At the GAM level, rhombohedral Au4AgPt2Ru (R-3m) shows a theoretical energy gap of 0.00 eV.